Computed values

HSE06 hybrid DFT gives InSc2AlSb4 [R3m] (on the lattice of InGa2AlSb4) a calculated band gap of 1.04 eV.
HSE06 hybrid DFT gives Ba2Pb2SbSe2Br [I4/mmm] a calculated band gap of 0.80 eV.
DFT (PBEsol) predicts that BeCdSn2P4 [I-4] has a calculated band gap of 0.79 eV.
WC predicts that RbNa2CuO2 [I4/mmm] has a calculated band gap of 1.64 eV.
QSGW gives Mg2SnZnO4 [Pmm2] a calculated band gap of 2.71 eV.
HSE06 hybrid DFT predicts that MgBe2ZnSe4 [P-42m] has a calculated band gap of 3.55 eV.
HSE12 gives HfNbCu [P4/nmm] a calculated band gap of 0.00 eV.
HISS predicts that InGa3N3As [Cm] (remark: doubtful) has a calculated band gap of 0.33 eV.
HSE06 hybrid DFT gives D022 TaAl3 (-1% biaxial strain in the (001) plane) a calculated band gap of 0.00 eV. In the lab, unstrained TaAl3 (I4/mmm) shows a band gap of 0 eV (metallic, no gap).
HSE12 predicts that Ti5Rh3 [Im-3m] has a calculated band gap of 0.00 eV.
r2SCAN-L gives CdPbSn2Te4 [P2/m] (on the lattice of MgPbSn2Te4) a calculated band gap of 0.00 eV.
SCAN gives GaVO4 [P2/c] a calculated band gap of 1.88 eV.
HSEsol gives Ta2Fe3Mn [R-3m] a calculated band gap of 0.00 eV.
rev-vdW-DF2 predicts that rock-salt PbSe [Fm-3m] has a calculated band gap of 0.34 eV. Experiment gives PbSe (Fm-3m) a band gap of 0.27 eV (halite).
DFT (PBEsol) gives Pt6CdAg3 [Pm] (+2.25% biaxial strain in the (010) plane, other dimensions held) a calculated band gap of 0.00 eV.
HSE06 hybrid DFT predicts that SbB3N4 [P-4m2] has a calculated band gap of 0.00 eV.